{"formula": "BaFeO6I", "sg": "P312", "case": "neutral Ba interstitial, 27-atom cell, from the pure elements", "xc": "rMS-RPBEl", "remark": "not the ground state; doubtful: it includes the strain energy of another functional's geometry", "formation energy [eV]": -3.23}